compound, symmetry, functional, result
BaMnN3Ta, "Fddd, #70", r2SCAN, largest site-resolved magnetic moment 3.89 Bohr magnetons; saturation magnetic polarisation Js 0.00 T; energy advantage of parallel spin alignment over the best alternative arrangement -70 meV per magnetic atom
BeCsS3V, "Cmcm, #63", r2SCAN, largest site-resolved magnetic moment 1.74 Bohr magnetons; saturation magnetic polarisation Js 0.00 T; energy advantage of parallel spin alignment over the best alternative arrangement -5 meV per magnetic atom
AgAsInO5, "C2/m, #12", r2SCAN+rVV10, largest site-resolved magnetic moment 0.41 Bohr magnetons; saturation magnetic polarisation Js 0.00 T; energy advantage of parallel spin alignment over the best alternative arrangement -22 meV per magnetic atom
CuNi4Se5, "Pmma, #51", r2SCAN+rVV10, largest site-resolved magnetic moment 1.10 Bohr magnetons; saturation magnetic polarisation Js 0.00 T; absolute spin polarisation at the Fermi level 0.00 %